Nd3PbN (Pm-3m): calculated and measured properties

Lattice constant a: lab: 5.067 Å (cubic antiperovskite) | calculated: GGA-PBEsol 4.897 Å